Computed values

DFT-r2SCAN predicts that neutral interstitial Cu in Cl1 O3 Sc1 Sr2 (#129) (28-atom cell) has a largest shift of a host atom of 0.281 Å.
DFT-r2SCAN gives neutral interstitial H in Ge1 Na1 P1 (#186) (24-atom cell) a largest shift of a host atom of 0.387 Å.